Relaxed structures from a DFT study of In on P's site near the interface of Al2O3 on In-terminated InP(001)

They can include metastable forms and reference structures, such as a clean host or a free molecule. Learned potentials proposed many of the starting structures, and made any amorphous part.

A periodic cell (Al58H2In57O98P47, charge -2), relaxed in r2SCAN:
262
Lattice="11.8136 0 0 0 11.8136 0 0.3338 0.4991 31.6408" pbc="T T T"
In 8.948 2.969 0.079
O 7.883 10.797 0.107
In 0.561 11.754 0.122
In 2.719 3.157 0.208
In 11.345 6.367 0.285
In 6.044 11.793 0.445
In 8.855 9.202 1.017
In 3.029 8.788 1.073
P 4.752 4.437 1.353
P 10.056 4.641 1.611
P 7.465 1.694 1.681
P 1.443 1.639 1.801
P 7.159 7.508 1.812
P 10.62 10.734 1.892
P 4.444 10.687 2.013
P 1.143 7.258 2.105
In 4.252 6.688 2.325
In 11.786 3.348 3.038
In 9.053 0.379 3.231
In 6.004 3.177 3.169
In 8.769 6.16 3.267
In 2.943 0.379 3.389
In 11.767 9.099 3.42
In 5.965 9.251 3.49
In 1.591 5.313 4.053
P 4.517 1.832 4.748
P 10.422 1.905 4.719
P 7.351 4.683 4.772
P 4.461 7.646 4.791
P 10.151 7.713 4.809
P 1.513 10.61 4.813
P 7.519 10.783 4.761
In 3.091 3.66 5.866
In 11.849 6.279 6.113
In 0.082 0.414 6.192
In 5.964 0.365 6.225
In 8.92 3.295 6.221
In 5.972 6.252 6.263
In 2.981 9.141 6.261
In 8.859 9.268 6.283
P 1.627 2.002 7.507
P 7.442 1.826 7.729
P 4.492 4.785 7.731
P 10.389 4.807 7.679
P 1.465 7.732 7.749
P 4.476 10.678 7.69
P 10.415 10.732 7.699
P 7.424 7.753 7.751
In 2.983 0.445 9.042
In 11.892 3.295 9.074
In 2.982 6.251 9.146
In 8.925 0.348 9.177
In 5.963 3.317 9.176
In 8.939 6.267 9.16
In 5.92 9.208 9.191
In 11.867 9.252 9.184
P 4.474 1.822 10.632
P 10.428 1.83 10.633
P 1.502 4.775 10.635
P 1.532 10.768 10.618
P 7.455 4.798 10.657
P 4.469 7.694 10.667
P 10.411 7.732 10.67
P 7.442 10.666 10.655
In 2.946 9.19 12.031
In 11.854 0.343 12.146
In 5.973 0.359 12.086
In 2.981 3.301 12.072
In 8.948 3.315 12.08
In 5.975 6.244 12.142
In 11.864 6.231 12.14
In 8.902 9.171 12.117
P 4.465 10.627 13.473
P 1.504 1.873 13.604
P 7.469 1.852 13.559
P 4.477 4.735 13.587
P 10.406 4.732 13.647
P 1.519 7.736 13.62
P 10.35 10.645 13.622
P 7.496 7.669 13.658
In 3.026 0.318 14.897
In 2.99 6.196 15.034
In 5.975 9.241 14.958
In 8.904 0.375 15.062
In 5.939 3.245 15.055
In 11.753 9.097 15.108
In 11.835 3.266 15.179
In 8.947 6.146 15.174
P 4.641 1.528 16.44
P 4.609 7.642 16.439
P 1.412 10.792 16.367
P 7.279 10.822 16.471
P 7.427 4.619 16.642
P 1.569 4.759 16.599
P 10.398 1.711 16.669
P 10.496 7.505 16.747
In 2.958 9.161 17.438
In 8.803 9.156 17.53
In 3.03 2.97 17.642
In 6.3 6.461 17.959
In 0.303 0.451 18.172
In 8.823 3.028 18.183
In 6.032 0.377 18.44
O 1.495 7.969 18.36
In 0.47 6.183 18.474
O 7.294 8.125 18.599
O 1.5 2.036 18.77
O 7.774 1.412 19.143
O 4.422 3.3 19.155
H 9.561 4.097 19.329
O 2.66 10.157 19.319
O 8.603 10.248 19.368
O 4.3 0.663 19.749
O 3.333 5.957 19.672
Al 1.307 9.008 19.749
O 5.61 10.227 19.827
O 0.666 4.577 19.91
Al 7.121 9.294 19.928
Al 4.568 4.804 19.999
O 6.036 5.817 19.961
O 11.41 9.329 20.003
O 11.52 11.777 20.101
Al 1.086 2.901 20.234
Al 10.085 10.643 20.328
Al 3.966 10.828 20.33
O 11.69 6.915 20.621
Al 4.345 2.21 20.738
Al 7.932 1.39 20.954
O 11.374 2.447 21.002
O 6.216 2.145 21.119
O 2.235 8.299 21.096
O 2.558 2.897 21.224
Al 3.038 6.77 21.151
O 9.498 0.424 21.339
Al 0.39 5.464 21.4
O 7.123 8.207 21.382
Al 6.157 6.69 21.54
Al 10.937 8.312 21.496
O 4.713 3.983 21.584
O 9.534 9.516 21.6
O 8.494 3.026 21.707
Al 11.339 0.78 21.814
O 3.161 10.604 21.997
Al 10.22 3.226 22.142
Al 6.652 3.636 22.13
O 2.058 5.608 22.136
O 4.493 6.863 22.138
O 7.263 11.908 22.117
O 4.233 1.133 22.331
O 10.875 4.856 22.41
O 1.212 0.862 22.546
O 6.864 5.402 22.547
Al 3.013 4.033 22.591
O 9.835 7.353 22.628
Al 2.129 9.212 22.634
Al 8.438 8.527 22.672
O 0.31 9.014 22.679
Al 5.909 1.017 22.799
Al 8.913 11.469 23.002
Al 2.823 12.088 22.998
O 10.81 11.414 23.207
O 10.934 2.236 23.435
O 6.441 2.621 23.569
Al 10.183 5.992 23.666
O 1.562 3.671 23.763
O 2.843 8.051 23.79
O 4.097 4.685 23.879
O 8.502 9.935 23.852
Al 1 1.981 23.968
Al 3.767 6.504 24
O 7.583 7.651 24.007
Al 11.732 10.172 23.988
O 8.765 1.064 24.14
O 1.749 10.283 24.242
Al 7.136 5.978 24.255
O 8.862 5.136 24.423
O 2.749 1.17 24.546
O 11.665 6.299 24.611
O 6.088 12.18 24.564
Al 7.259 1.674 24.795
O 5.287 6.811 24.835
Al 1.126 5.043 24.885
Al 10.232 1.577 25.1
Al 2.361 8.921 25.262
Al 8.138 8.896 25.279
O 12.02 1.345 25.406
Al 4.985 4.431 25.383
O 6.715 4.693 25.402
O 2.556 5.907 25.388
O 10.955 9.502 25.412
O 6.326 9.505 25.551
O 9.42 7.515 25.743
Al 8.463 4.071 25.871
Al 11.331 7.703 25.898
O 10.17 3.264 25.963
Al 6.04 11.173 26.042
Al 3.651 1.297 26.077
O 4.585 2.851 26.116
Al 5.373 8.117 26.052
O 7.778 2.441 26.226
O 1.208 8.256 26.387
O 3.694 8.684 26.362
O 1.004 4.2 26.453
O 9.686 12.21 26.47
O 4.516 11.7 26.726
O 8.551 9.662 26.873
Al 10.229 10.457 26.891
Al 0.718 0.901 26.999
O 4.456 5.226 26.978
Al 2.577 5.01 27.169
O 11.073 6.488 27.239
Al 9.307 6.587 27.243
O 6.544 7.378 27.203
O 12.036 11.096 27.237
O 2.357 1.351 27.312
Al 11.37 3.526 27.257
O 8.618 4.991 27.4
O 6.899 12.016 27.38
Al 8.389 1.211 27.585
Al 2.569 8.002 27.757
Al 4.78 3.535 27.888
O 11.494 1.914 28.03
O 1.878 6.35 28.126
Al 5.542 6.241 28.234
Al 7.608 8.807 28.226
O 3.05 3.706 28.366
O 10.771 9.366 28.409
O 4.138 7.437 28.508
O 6.008 9.62 28.533
Al 5.346 12.028 28.542
O 4.846 1.946 28.584
O 6.129 4.533 28.602
Al 12.042 6.082 28.639
O 8.804 7.429 28.644
O 8.506 2.597 28.72
Al 7.863 4.18 28.849
O 11.638 4.363 28.831
Al 0.4 10.27 28.766
O 1.985 9.425 28.853
Al 3.038 1.815 28.967
O 9.219 12.059 29.028
Al 10.688 1.121 29.437
O 3.639 11.832 29.366
Al 5.156 8.47 29.534
Al 9.944 8.373 29.681
O 8.402 9.505 29.711
O 6.146 7.03 29.863
O 11.426 7.092 29.866
O 11.81 11.6 29.906
Al 2.997 10.378 30.032
Al 8.039 11.171 30.007
O 6.427 11.948 30.008
O 1.679 2.041 30.109
Al 0.537 3.403 30.195
O 8.192 4.794 30.485
O 10.871 2.408 30.699
O 4.183 9.269 30.692
H 4.186 2.798 30.812
O 1.284 4.632 31.187
O 10.247 8.461 31.434
O 2.084 10.574 31.506
In 6.907 6.124 31.562

A periodic cell (Al58H2In57O98P47, charge +4), relaxed in HSE06:
262
Lattice="11.8136 0 0 0 11.8136 0 0.3338 0.4991 31.6408" pbc="T T T"
In 0.465 0.053 0.017
In 6.512 5.631 0.007
O 7.519 10.569 0.027
In 2.597 3.219 0.09
In 11.535 6.101 0.068
In 5.879 11.749 0.392
In 8.811 9.067 0.553
In 2.966 9.134 0.997
P 4.491 4.629 1.421
P 7.376 1.675 1.567
P 10.502 10.652 1.647
P 1.526 1.619 1.784
P 1.364 7.366 1.775
P 7.31 7.405 1.764
P 10.516 4.807 2.05
P 4.513 10.626 2.156
In 11.362 2.612 2.851
In 3.478 6.312 2.933
In 5.915 3.245 3.045
In 8.859 0.133 3.077
In 11.77 9.158 3.219
In 8.774 6.127 3.366
In 6.012 8.945 3.356
In 2.902 0.291 3.456
In 0.525 5.602 3.761
P 4.53 1.781 4.686
P 7.324 4.583 4.722
P 7.464 10.533 4.69
P 10.201 1.579 4.766
P 4.439 7.591 4.829
P 10.331 7.652 4.752
P 1.463 10.51 4.771
In 5.978 0.209 6.193
In 11.799 0.18 6.221
In 8.811 3.16 6.222
In 5.959 6.09 6.255
In 2.951 9.111 6.277
In 8.878 9.157 6.314
In 3.267 2.956 6.51
In 11.679 6.332 6.528
P 1.463 1.691 7.674
P 7.398 1.682 7.716
P 10.316 4.608 7.702
P 7.409 7.612 7.69
P 4.472 10.581 7.671
P 4.478 4.704 7.775
P 1.538 7.656 7.793
P 10.37 10.581 7.758
In 2.99 0.215 9.209
In 8.883 0.241 9.243
In 11.843 3.186 9.23
In 8.874 6.153 9.221
In 5.932 9.099 9.2
In 5.969 3.17 9.254
In 2.977 6.136 9.289
In 11.823 9.124 9.28
P 4.449 1.711 10.653
P 10.383 1.703 10.674
P 1.479 4.671 10.679
P 7.428 4.677 10.674
P 4.489 7.609 10.672
P 10.371 7.595 10.678
P 1.501 10.597 10.681
P 7.413 10.555 10.659
In 5.968 0.259 12.144
In 2.977 3.198 12.145
In 2.965 9.068 12.123
In 11.844 0.24 12.219
In 8.93 3.214 12.154
In 11.841 6.143 12.216
In 5.973 6.154 12.202
In 8.885 9.078 12.16
P 4.46 10.55 13.499
P 1.492 1.78 13.619
P 7.446 1.76 13.579
P 4.471 4.651 13.595
P 1.508 7.641 13.642
P 10.336 10.549 13.626
P 10.389 4.646 13.661
P 7.485 7.588 13.667
In 3.031 0.25 14.945
In 5.985 9.179 15.001
In 8.907 0.294 15.091
In 5.937 3.18 15.098
In 3.001 6.121 15.073
In 11.761 9.043 15.147
In 11.838 3.201 15.213
In 8.948 6.08 15.206
P 4.603 7.591 16.442
P 1.409 10.742 16.38
P 4.641 1.472 16.46
P 7.285 10.765 16.484
P 7.422 4.58 16.644
P 1.571 4.698 16.602
P 10.396 1.652 16.655
P 10.491 7.457 16.742
In 2.962 9.114 17.46
In 8.813 9.112 17.563
In 3.05 2.933 17.67
In 6.317 6.442 17.967
In 0.323 0.447 18.176
In 8.827 2.98 18.174
O 1.479 7.954 18.364
In 6.047 0.344 18.477
In 0.48 6.167 18.462
O 7.278 8.115 18.605
O 1.497 2.039 18.777
O 7.767 1.398 19.155
O 4.438 3.311 19.157
H 9.601 4.055 19.28
O 2.67 10.143 19.303
O 8.615 10.221 19.375
O 3.373 5.985 19.664
O 4.315 0.68 19.76
Al 1.296 8.996 19.753
O 5.626 10.259 19.812
O 0.686 4.604 19.907
Al 7.121 9.296 19.927
Al 4.587 4.815 19.996
O 6.062 5.819 19.96
O 11.402 9.345 20.004
O 11.512 11.788 20.084
Al 1.108 2.926 20.237
Al 10.084 10.652 20.33
Al 3.962 10.844 20.316
O 11.722 6.957 20.637
Al 4.365 2.231 20.741
Al 7.952 1.416 20.965
O 11.401 2.467 21.015
O 6.238 2.168 21.14
Al 3.073 6.809 21.128
O 2.265 8.331 21.095
O 2.584 2.937 21.222
O 9.513 0.453 21.348
Al 0.435 5.505 21.39
O 7.141 8.237 21.399
Al 6.19 6.71 21.521
Al 10.947 8.346 21.505
O 4.749 4.013 21.584
O 9.556 9.572 21.647
O 8.517 3.062 21.693
Al 11.354 0.789 21.77
O 3.163 10.664 21.982
Al 10.241 3.261 22.123
Al 6.685 3.675 22.112
O 2.101 5.658 22.137
O 4.529 6.913 22.131
O 7.296 11.969 22.174
O 4.257 1.19 22.353
O 10.912 4.89 22.392
O 1.209 0.907 22.544
O 6.92 5.442 22.543
Al 3.057 4.077 22.575
O 9.828 7.394 22.638
Al 2.156 9.265 22.611
Al 8.443 8.579 22.693
O 0.337 9.066 22.671
Al 5.937 1.098 22.799
Al 8.935 11.512 23.016
Al 2.832 12.153 22.982
O 10.827 11.492 23.235
O 10.927 2.333 23.472
O 6.505 2.693 23.579
Al 10.241 6.023 23.621
O 1.587 3.728 23.747
O 2.891 8.12 23.778
Al 0.98 2.056 23.924
O 4.127 4.767 23.851
Al 3.804 6.574 23.91
O 8.514 9.985 23.889
Al 11.77 10.234 23.953
O 7.569 7.711 24.064
O 8.785 1.08 24.223
Al 7.267 5.996 24.218
O 1.777 10.338 24.238
O 2.747 1.249 24.535
O 8.94 5.191 24.456
O 6.086 0.475 24.604
O 11.708 6.381 24.57
Al 7.286 1.752 24.812
Al 1.163 5.115 24.82
O 5.266 6.8 24.898
Al 10.252 1.635 25.097
Al 2.402 8.98 25.236
Al 8.163 8.965 25.309
O 12.03 1.461 25.413
Al 5.009 4.701 25.377
O 6.771 4.785 25.424
O 2.593 5.953 25.364
O 10.993 9.563 25.388
O 6.346 9.605 25.646
O 9.441 7.606 25.769
Al 11.379 7.776 25.847
Al 8.472 4.119 25.882
Al 3.666 1.493 26.018
O 10.143 3.288 26.014
Al 5.415 8.167 26.024
Al 6.021 11.287 26.047
O 4.541 3.089 26.134
O 7.767 2.488 26.306
O 1.011 4.315 26.428
O 1.257 8.339 26.39
O 3.745 8.758 26.354
O 9.715 0.46 26.592
Al 10.285 10.482 26.841
O 4.54 11.92 26.762
O 8.611 9.705 26.943
Al 0.772 0.965 26.95
O 4.468 5.431 27.042
Al 2.606 5.124 27.072
Al 11.423 3.55 27.189
O 11.129 6.515 27.151
Al 9.383 6.613 27.199
O 12.073 11.171 27.199
O 2.374 1.503 27.282
O 6.546 7.56 27.331
O 8.632 5.048 27.418
O 6.879 12.06 27.455
Al 8.354 1.257 27.619
Al 2.646 8.111 27.736
Al 4.745 3.748 27.874
O 11.56 1.96 28.049
O 1.994 6.448 28.092
Al 5.5 6.42 28.305
Al 7.818 8.772 28.295
O 10.903 9.322 28.328
O 3.005 3.861 28.37
Al 5.311 0.525 28.501
Al 0.338 6.09 28.469
O 4.823 2.201 28.639
O 4.211 7.709 28.61
O 6.082 4.725 28.661
O 8.928 7.388 28.677
Al 0.485 10.273 28.659
Al 7.788 4.413 28.847
O 11.614 4.413 28.772
O 2.083 9.537 28.836
Al 3.008 2.003 28.902
O 8.323 2.731 28.896
O 6.479 9.735 29.036
O 9.069 12.174 29.154
Al 10.707 0.99 29.299
O 3.642 12.023 29.33
Al 10.18 8.291 29.64
O 11.649 7.102 29.742
Al 5.29 8.613 29.683
O 8.79 9.516 29.843
O 11.841 11.563 29.838
Al 7.759 11.012 29.86
O 6.123 7.091 30.01
Al 3.047 10.547 29.955
O 6.345 12.191 29.991
Al 0.4 3.4 30.099
O 1.691 2.17 30.157
O 10.811 2.294 30.611
O 8.103 4.79 30.595
O 4.245 9.488 30.751
H 4.246 2.986 30.869
In 8.743 2.78 30.969
O 1.088 4.639 31.197
O 10.378 8.13 31.448
O 2.125 10.814 31.434

A periodic cell (Al58H2In57O98P47, charge +3, net moment 1 μB), relaxed in HSE06:
262
Lattice="11.8136 0 0 0 11.8136 0 0.3338 0.4991 31.6408" pbc="T T T"
In 0.49 0.04 0.022
In 6.549 5.65 0.005
O 7.526 10.551 0.026
In 2.637 3.254 0.146
In 11.565 6.145 0.121
In 5.886 11.736 0.399
In 8.831 9.079 0.607
In 2.947 9.079 1.01
P 4.544 4.656 1.385
P 7.379 1.67 1.565
P 10.511 10.678 1.675
P 1.532 1.607 1.777
P 1.336 7.386 1.841
P 7.341 7.396 1.786
P 10.619 4.829 2.138
P 4.498 10.607 2.135
In 11.33 2.557 2.82
In 5.922 3.258 3.029
In 3.388 6.108 3.047
In 8.843 0.13 3.103
In 11.752 9.139 3.241
In 5.995 8.931 3.345
In 8.832 6.145 3.402
In 2.902 0.273 3.453
In 0.764 5.347 3.826
P 4.51 1.804 4.667
P 7.324 4.602 4.715
P 7.408 10.56 4.692
P 10.186 1.584 4.779
P 4.422 7.581 4.795
P 10.273 7.733 4.791
P 1.455 10.513 4.779
In 5.941 0.237 6.187
In 11.79 0.184 6.221
In 8.802 3.186 6.228
In 5.946 6.121 6.236
In 2.939 9.084 6.269
In 8.84 9.194 6.302
In 11.691 6.281 6.378
In 3.235 3 6.469
P 1.447 1.722 7.662
P 7.375 1.7 7.712
P 10.295 4.65 7.697
P 7.383 7.64 7.694
P 4.443 10.591 7.663
P 4.461 4.725 7.759
P 1.482 7.64 7.758
P 10.342 10.605 7.761
In 2.965 0.233 9.188
In 8.864 0.264 9.235
In 5.945 3.192 9.236
In 11.812 3.218 9.202
In 8.857 6.175 9.201
In 5.905 9.117 9.19
In 11.805 9.123 9.243
In 2.942 6.163 9.252
P 4.43 1.725 10.643
P 10.367 1.728 10.667
P 1.463 4.687 10.666
P 7.406 4.698 10.665
P 4.46 7.622 10.662
P 10.353 7.613 10.672
P 1.475 10.609 10.662
P 7.393 10.572 10.655
In 5.949 0.275 12.131
In 2.957 3.214 12.127
In 8.909 3.235 12.138
In 2.941 9.086 12.104
In 8.869 9.093 12.146
In 11.825 0.254 12.197
In 5.949 6.17 12.184
In 11.825 6.157 12.196
P 4.442 10.562 13.492
P 1.477 1.791 13.61
P 7.432 1.775 13.573
P 4.453 4.664 13.589
P 1.492 7.654 13.635
P 10.32 10.565 13.619
P 10.374 4.661 13.655
P 7.468 7.601 13.658
In 3.015 0.264 14.936
In 5.968 9.191 14.988
In 8.892 0.308 15.08
In 5.922 3.192 15.086
In 2.984 6.133 15.063
In 11.746 9.055 15.133
In 11.825 3.214 15.199
In 8.932 6.093 15.195
P 4.593 7.599 16.437
P 1.397 10.751 16.378
P 4.631 1.482 16.456
P 7.273 10.773 16.479
P 7.409 4.589 16.639
P 1.56 4.706 16.599
P 10.385 1.664 16.651
P 10.481 7.467 16.737
In 2.95 9.122 17.45
In 8.801 9.119 17.554
In 3.044 2.943 17.667
In 6.305 6.45 17.964
In 0.311 0.459 18.169
In 8.815 2.99 18.168
O 1.48 7.954 18.366
In 6.045 0.348 18.469
In 0.47 6.172 18.46
O 7.275 8.118 18.606
O 1.496 2.041 18.777
O 7.765 1.401 19.155
O 4.436 3.309 19.158
H 9.586 4.06 19.282
O 2.677 10.14 19.304
O 8.619 10.22 19.374
O 3.379 5.983 19.666
O 4.32 0.678 19.761
Al 1.305 8.997 19.755
O 5.631 10.256 19.82
O 0.687 4.604 19.908
Al 7.125 9.295 19.93
Al 4.592 4.812 19.998
O 6.066 5.817 19.96
O 11.413 9.347 20.013
O 11.512 11.791 20.081
Al 1.11 2.926 20.238
Al 10.089 10.65 20.331
Al 3.969 10.841 20.317
O 11.72 6.953 20.636
Al 4.368 2.228 20.743
Al 7.955 1.414 20.965
O 11.405 2.466 21.019
O 6.242 2.167 21.143
Al 3.076 6.804 21.131
O 2.268 8.327 21.097
O 2.587 2.934 21.223
O 9.516 0.45 21.348
Al 0.435 5.502 21.391
O 7.146 8.232 21.401
Al 6.193 6.706 21.523
Al 10.954 8.344 21.508
O 4.751 4.01 21.586
O 9.558 9.564 21.642
O 8.522 3.059 21.698
Al 11.358 0.787 21.773
O 3.168 10.659 21.984
Al 10.246 3.258 22.131
Al 6.691 3.671 22.118
O 2.102 5.652 22.136
O 4.533 6.907 22.132
O 7.299 11.965 22.173
O 4.262 1.184 22.354
O 10.915 4.888 22.398
O 1.216 0.902 22.546
O 6.921 5.439 22.546
Al 3.058 4.073 22.578
O 9.837 7.391 22.643
Al 2.161 9.26 22.614
Al 8.45 8.574 22.695
O 0.343 9.059 22.676
Al 5.941 1.094 22.804
Al 8.941 11.51 23.017
Al 2.838 12.146 22.987
O 10.834 11.481 23.228
O 10.935 2.324 23.474
O 6.509 2.688 23.582
Al 10.245 6.022 23.632
O 1.593 3.722 23.75
O 2.898 8.114 23.779
Al 0.987 2.048 23.931
O 4.133 4.76 23.854
Al 3.811 6.568 23.92
O 8.524 9.98 23.889
Al 11.776 10.229 23.958
O 7.583 7.707 24.067
O 8.793 1.08 24.218
Al 7.26 5.996 24.226
O 1.786 10.333 24.237
O 2.755 1.243 24.54
O 8.939 5.186 24.453
O 6.096 0.467 24.603
O 11.714 6.372 24.578
Al 7.294 1.745 24.816
Al 1.169 5.106 24.828
O 5.283 6.8 24.89
Al 10.258 1.628 25.107
Al 2.413 8.976 25.238
Al 8.177 8.958 25.313
O 12.037 1.44 25.412
Al 5.014 4.679 25.381
O 6.775 4.775 25.425
O 2.6 5.95 25.365
O 11.003 9.557 25.392
O 6.356 9.601 25.642
O 9.458 7.593 25.77
Al 8.484 4.115 25.882
Al 11.392 7.77 25.86
Al 3.667 1.481 26.032
O 10.159 3.289 26.012
Al 5.428 8.163 26.026
O 4.55 3.074 26.135
Al 6.03 11.281 26.05
O 7.783 2.484 26.304
O 1.022 4.303 26.431
O 1.269 8.334 26.39
O 3.757 8.752 26.352
O 9.717 0.45 26.582
O 4.545 11.906 26.761
O 8.623 9.696 26.941
Al 10.296 10.477 26.851
Al 0.773 0.959 26.959
O 4.477 5.421 27.036
Al 2.612 5.12 27.082
Al 11.431 3.55 27.203
O 11.146 6.511 27.168
Al 9.398 6.608 27.208
O 12.08 11.162 27.207
O 2.377 1.496 27.292
O 6.563 7.549 27.319
O 8.646 5.043 27.415
O 6.887 12.061 27.449
Al 8.366 1.252 27.627
Al 2.657 8.108 27.742
Al 4.753 3.739 27.878
O 11.546 1.95 28.04
O 2 6.446 28.098
Al 5.52 6.414 28.302
Al 7.83 8.77 28.305
O 10.917 9.311 28.334
O 3.016 3.856 28.37
Al 5.32 0.513 28.51
Al 0.347 6.091 28.501
O 4.829 2.188 28.633
O 4.225 7.699 28.602
O 6.095 4.717 28.653
O 8.938 7.38 28.682
Al 0.493 10.27 28.673
Al 7.803 4.407 28.847
O 11.636 4.406 28.785
O 2.094 9.532 28.835
Al 3.013 1.999 28.921
O 8.33 2.725 28.895
O 6.474 9.735 29.02
O 9.084 12.169 29.151
Al 10.717 0.998 29.318
O 3.655 12.01 29.335
Al 10.182 8.292 29.655
Al 5.3 8.606 29.683
O 11.653 7.096 29.775
O 8.787 9.512 29.819
O 11.841 11.559 29.846
Al 7.771 11.006 29.865
O 6.152 7.091 29.992
Al 3.063 10.534 29.967
O 6.361 12.186 29.991
O 1.674 2.148 30.141
Al 0.422 3.41 30.132
O 10.814 2.309 30.615
O 8.132 4.797 30.582
O 4.252 9.465 30.757
H 4.191 2.939 30.854
In 8.75 2.79 30.98
O 1.12 4.649 31.212
O 2.131 10.793 31.431
O 10.375 8.15 31.455
